Computed values

IrPTe (space group Pmn21) | DFT-PBEsol (remark: without LO-TO splitting) | highest zone-center phonon 415 cm-1
tetragonal YPd2Sn2 (space group No. 129) | DFT-PBEsol (remark: without LO-TO splitting) | highest zone-center phonon 233 cm-1
orthorhombic Hf3NbCN2 (space group No. 44) | DFT-PBEsol (remark: without LO-TO splitting) | highest zone-center phonon 609 cm-1
tetragonal Ti5Pd3 (space group No. 123) | DFT-PBEsol (remark: without LO-TO splitting) | highest zone-center phonon 307 cm-1
rhombohedral SrCaNCl (space group No. 160) | DFT-PBEsol (remark: without LO-TO splitting) | highest zone-center phonon 411 cm-1
Ag2Cr2SiS6 (space group C2/m) | DFT-PBEsol (remark: not the ground state; without LO-TO splitting) | highest zone-center phonon 436 cm-1
triclinic ordered In0.5Al0.5Se (space group No. 2) | DFT (r2SCAN) (remark: without LO-TO splitting) | highest zone-center phonon 423 cm-1
CaNiPN (space group P4/nmm) | DFT-PBEsol (remark: without LO-TO splitting) | highest zone-center phonon 969 cm-1
orthorhombic Mg2ZnS2Se (space group No. 36) | DFT-PBEsol (remark: without LO-TO splitting) | highest zone-center phonon 341 cm-1
cubic MgYAuAg (space group No. 216) | SevenNet-0 (machine-learned potential) (remark: without LO-TO splitting) | highest zone-center phonon 191 cm-1
hexagonal Mg2Ni3As (space group No. 194) | DFT-PBEsol (remark: without LO-TO splitting) | highest zone-center phonon 338 cm-1
CoPbO6At (space group P312) | PET-MAD-S 1.6 (machine-learned potential) (remark: without LO-TO splitting) | highest zone-center phonon 578 cm-1